Simulation summary

Crystal; Symmetry; Theory; Remark; Pugh's ratio B/G; Longitudinal sound velocity vL [km s⁻¹]; Shear wave velocity [km s⁻¹]; Average speed of sound [km s⁻¹]; Debye temperature [K]; Lower limit of lattice thermal conductivity [W/mK]
N4ScZr4; I4/m, no. 87; DFT (r2SCAN); metallic, and in good metals electrons carry most of the heat; 1.59; 7.65; 4.47; 4.96; 622; 1.6